[r2SCANh] Li3Pr4CuMo8O32 in C2 (remark: 4f levels left out): computed band gap including spin-orbit coupling = 1.88 eV
[r2SCANh] potassium palladium titanium sulfide (K16PdTi15S40) in P1: computed band gap including spin-orbit coupling = 1.91 eV, density = 2.55 g/cm³, energy above the lowest-energy combination of other phases = 40 meV atom⁻¹
[HSE06] NaCu3Zn2Sn2Se8 in P-4: computed band gap including spin-orbit coupling = 1.01 eV
[HSE06] Ca6La5InGa18O6S36 in P1: computed band gap including spin-orbit coupling = 2.54 eV, energy above the lowest-energy combination of other phases = 19 meV atom⁻¹
[HSE06] magnesium zinc tin nitride (Mg47Zn6SnN36) in Cm: computed band gap including spin-orbit coupling = 1.05 eV
[HSE06] Ag11V12IF72 in Pm: computed band gap including spin-orbit coupling = 1.06 eV
[HSE06+D3] TlAl3P4S16 in P-4: computed band gap including spin-orbit coupling = 2.69 eV, density = 2.93 g/cm³, energy above the lowest-energy combination of other phases = 41 meV atom⁻¹
[r2SCANh] Zn18Ga3Al20As19S20 in Cm: computed band gap including spin-orbit coupling = 0.92 eV, density = 3.87 g/cm³, energy above the lowest-energy combination of other phases = 57 meV atom⁻¹